* a-InGaZnO (In:Ga:Zn = 4:1:1), In atom (with a share of the trapped electrons; neighbours O at 2.13, 2.20, 2.21 and 2.40 Å; nearest metal Ga at 2.66 Å; 1.93 Å from the defect) at an O vacancy (charge 0; the missing O was bonded to 1 In and 2 Ga; nearest metals Ga at 1.4 Å, In at 1.9 Å, Ga at 2.0 Å, In at 3.5 Å and In at 3.6 Å): HSE06 ΔSCF on r2SCAN geometries (remark: not checked against measurements; a learned potential made the glass) In 3d core-level shift (CLS) from the mean In binding energy in the pristine film -0.50 eV
* amorphous phase of InGaZnO4 (3 K/ps quench), In atom (neighbours O at 2.06, 2.06, 2.15, 2.20 and 2.26 Å; nearest metal Ga at 3.17 Å; 2.33 Å from the defect) at an O vacancy (charge +2; the missing O was bonded to 3 In; nearest metals In at 1.9 Å, In at 2.3 Å, In at 2.3 Å, Ga at 3.0 Å and Ga at 3.5 Å): r2SCAN ΔSCF (remark: not checked against measurements; a learned potential made the glass; without the cell's charged background, about 0.2 eV higher per unit of positive charge) In 3d core-level shift (CLS) from the mean In binding energy in the pristine film 0.12 eV
* In2O3 in the amorphous state, nearest metal to an H on metal at an O vacancy holding one H (charge +1): LAK ΔSCF on r2SCAN geometries (remark: not checked against measurements; a learned potential made the glass; without the cell's charged background, about 0.2 eV higher per unit of positive charge; some sites include a lasting rearrangement of the glass) ΔE_B(In 3d) relative to the In average in the defect-free film (mean of 12 sites where the atom is In) 0.22 eV, lowest shift in In 3d core-electron binding energy (ΔCEBE) among 12 indium sites, measured from the indium mean in the defect-free film -0.16 eV, E_b(In 3d, highest of 12 In sites) − E_b(In 3d, defect-free film mean) 0.55 eV, ΔBE(In 3d) vs. the defect-free film's In mean, avg. of the 5 sites bonded to 4 O + 1 H 0.28 eV, ΔBE(In 3d) vs. the defect-free film's In mean, avg. of the 7 sites bonded to 5 O + 1 H 0.18 eV
* a-InGaZnO (In:Ga:Zn = 10:1:1), In atom (with a share of the trapped electrons; neighbours O at 2.08, 2.13, 2.20 and 2.24 Å; nearest metal Zn at 2.85 Å; 2.09 Å from the defect) at an O vacancy (charge 0; the missing O was bonded to 3 In; nearest metals In at 2.0 Å, In at 2.1 Å, In at 2.3 Å, In at 2.9 Å and Zn at 3.2 Å): HSE06 ΔSCF on r2SCAN geometries (remark: not checked against measurements; a learned potential made the glass; it may ionize in a larger cell) In 3d core-level shift (CLS) from the mean In binding energy in the pristine film -0.23 eV
* a-InGaZnO (In:Ga:Zn = 2:2:1), In atom (with a share of the trapped electrons; neighbours O at 2.11, 2.13 and 2.18 Å; nearest metal In at 2.87 Å; 6.32 Å from the defect) at interstitial H (charge -1; as a hydroxyl; nearest metals Ga at 2.6 Å, In at 2.6 Å, Ga at 2.6 Å, In at 2.7 Å and Ga at 3.1 Å): r2SCAN ΔSCF (remark: not checked against measurements; a learned potential made the glass; it may ionize in a larger cell; metals trap two of the electrons, and in HSE06 such forms are almost never as stable as charge +1; without the cell's charged background, about 0.2 eV higher per unit of positive charge) In 3d core-level shift (CLS) from the mean In binding energy in the pristine film -0.67 eV
* a-InGaZnO (In:Ga:Zn = 4:2:3), metal with a share of the trapped electrons at interstitial H (charge -1; with two electrons trapped on metals): LAK ΔSCF on r2SCAN geometries (remark: not checked against measurements; a learned potential made the glass; without the cell's charged background, about 0.2 eV higher per unit of positive charge; most sites may ionize in a larger cell; some sites include a lasting rearrangement of the glass; most sites are probably less stable than at charge +1) ΔE_B(In 3d) relative to the In average in the defect-free film (mean of 28 sites where the atom is In) -0.51 eV, lowest shift in In 3d core-electron binding energy (ΔCEBE) among 28 indium sites, measured from the indium mean in the defect-free film -1.06 eV, E_b(In 3d, highest of 28 In sites) − E_b(In 3d, defect-free film mean) 0.10 eV, average In 3d chemical shift for indium bonded to 3 O (8 sites, relative to the mean indium binding energy in the defect-free film) -0.48 eV, average In 3d chemical shift for indium bonded to 4 O (15 sites, relative to the mean indium binding energy in the defect-free film) -0.54 eV, average In 3d chemical shift for indium bonded to 5 O (5 sites, relative to the mean indium binding energy in the defect-free film) -0.49 eV
* a-InGaZnO (In:Ga:Zn = 3:1:2), In atom (with a share of the trapped electrons; neighbours O at 2.12, 2.15, 2.27 and 2.39 Å; nearest metal In at 2.96 Å; 1.67 Å from the defect) at an O vacancy (charge 0; the missing O was bonded to 2 In and 1 Ga; nearest metals In at 1.7 Å, In at 1.9 Å, Ga at 2.3 Å, In at 3.3 Å and In at 3.7 Å): r2SCAN ΔSCF (remark: not checked against measurements; a learned potential made the glass; it may ionize in a larger cell) In 3d core-level shift (CLS) from the mean In binding energy in the pristine film -0.63 eV
* a-InZnO (In:Zn = 1:2), In atom (with a share of the trapped electrons; neighbours O at 2.08, 2.13, 2.20 and 2.26 Å; nearest metal In at 2.82 Å; 4.81 Å from the defect) at an O vacancy holding one H (charge -1; as H on metal; the missing O was bonded to 1 In and 2 Zn; nearest metals Zn at 1.8 Å, Zn at 2.0 Å, In at 2.2 Å, In at 3.2 Å and Zn at 3.3 Å): r2SCAN ΔSCF (remark: not checked against measurements; a learned potential made the glass; it may ionize in a larger cell; metals trap two of the electrons, and in HSE06 such forms are almost never as stable as charge +1; without the cell's charged background, about 0.2 eV higher per unit of positive charge) In 3d core-level shift (CLS) from the mean In binding energy in the pristine film -0.30 eV
* a-InGaZnO (In:Ga:Zn = 3:2:1), In atom (neighbours O at 2.06, 2.08, 2.18 and 2.36 Å; H at 1.73 Å; nearest metal Zn at 2.93 Å; 1.73 Å from the defect) at an O vacancy holding two H (charge 0; as two H on metals; the missing O was bonded to 2 In and 1 Zn; nearest metals In at 2.0 Å, Zn at 2.3 Å, In at 2.4 Å, Ga at 2.8 Å and Ga at 3.4 Å): r2SCAN ΔSCF (remark: not checked against measurements; a learned potential made the glass) In 3d core-level shift (CLS) from the mean In binding energy in the pristine film -0.11 eV